Calculated properties

| Compound | Symmetry | System | Theory | Remark | Activation energy for Pd-vacancy-mediated diffusion at equilibrium under Pd-rich conditions, referenced to the most stable site [eV] | Si-rich equilibrium activation enthalpy of diffusion via V_Pd, with its most stable site as the zero of energy [eV] |
|---|---|---|---|---|---|---|
| Pd2Si | P-62m | dissolved Mg, rich limits set by the pure elements or spontaneous vacancies, ignoring other compounds | PBEsol on r2SCAN geometries | the same calculation in r2SCAN missed its lab check; this route is in doubt | 4.97 | 2.02 |